PW6B95-D3(BJ)//ωB97X-D3(BJ) run on the reactant complex of the gas-phase reaction Si(CH3)3(NHSi(CH3)3) + Si(OH)3(Si(OH)3) → Si(CH3)3(Si(OH)3) + Si(CH3)3(NHSi(OH)3), singlet; second reactant: a molecular model of an oxygen vacancy, which is an Si-Si bond; surface modeled: silica (remark: not checked against measurements) finished: enthalpy change from the free reactants at 298 K = -43.1 kJ/mol
r2SCAN-D4//ωB97X-D3(BJ) run on intermediate of the gas-phase ligand exchange Rh(CH2CHCHCH2)Cp + Al(CH3)3 → Rh(CH2CHCHCH2)(CH3) + Al(CH3)2Cp, singlet, both breaking and forming bonds present (remark: not checked against measurements) finished: enthalpy change from the free reactants at 298 K = 17.6 kJ/mol